Simulation summary

Within LDA, ZnSnS$_2$ [Cm, no. 8] is found to have a conduction-band effective mass of 0.25 mₑ. Within rVV10, a sheet of PbSe (-0.5% uniaxial strain in its plane, at right angles to a shortest lattice vector) is found to have a conduction-band effective mass of 0.13 mₑ. Within r²SCAN, YInGa2N4 [Cm] is found to have a conduction-band effective mass of 0.14 mₑ. Within GGA-PBEsol, ScLaB$_2$Se$_6$ [R-3, no. 148] (using the LaScB$_2$S$_6$ cell parameters) is found to have a conduction-band effective mass of 0.71 mₑ. Ti$_3$Sr$_2$BaO$_9$ [P-3m1, no. 164] (+1.5% biaxial strain parallel to (0001)) was studied in GGA-PBEsol (remark: doubtful: the result may have an error that comes from the set-up or the analysis), where its conduction-band effective mass equals 0.56 mₑ. In2GaAlN4 [Cm] (uniaxial strain ε = -0.75% along [100]) was studied in GGA-PBEsol, where its conduction-band effective mass equals 0.09 mₑ. Within LDA, NbHf$_2$IrO$_8$ [Cmm2, no. 35] (under uniaxial strain of -2.4% in the [100] direction) (remark: doubtful) is found to have a conduction-band effective mass of 0.65 mₑ. Within GGA-PBEsol, Ga$_2$ScYN$_4$ [R3m, no. 160] is found to have a conduction-band effective mass of 0.31 mₑ. Within GGA-PBEsol, Ti$_2$CaSrO$_6$ [P4mm, no. 99] (+1.2% biaxial strain parallel to (001)) (remark: doubtful) is found to have a conduction-band effective mass of 0.59 mₑ. Within GGA-PBEsol, TiPbBa$_2$O$_6$ [Pmm2, no. 25] is found to have a conduction-band effective mass of 0.30 mₑ. Within GGA-PBEsol, MgZn7S6Se2 [P3m1] (+3% biaxial strain in the (0001) plane, other dimensions held) is found to have a conduction-band effective mass of 0.14 mₑ. NaLi3H4 [Pmmm] was studied in LDA, where its conduction-band effective mass equals 0.35 mₑ. Within LDA, ZnMgCl$_4$ [C2/m, no. 12] is found to have a conduction-band effective mass of 0.40 mₑ. Zr$_3$HfO$_8$ [Pmm2, no. 25] (+1% biaxial strain parallel to (100)) was studied in GGA-PBEsol, where its conduction-band effective mass equals 0.81 mₑ. BiSbS$_3$ [C2, no. 5] (+2% biaxial strain parallel to (001)) was studied in GGA-PBEsol, where its conduction-band effective mass equals 0.34 mₑ. AlGaInP$_3$ [P3m1, no. 156] was studied in GGA-PBEsol, where its conduction-band effective mass equals 0.13 mₑ.